Simulation summary

[GGA-PBE] NaBi2NbO6 (P4mm): cell length a = 3.965 angstrom, c-axis length = 9.583 angstrom, D_calc = 6.943 g cm⁻³, average nearest-neighbour interatomic distance = 2.162 angstrom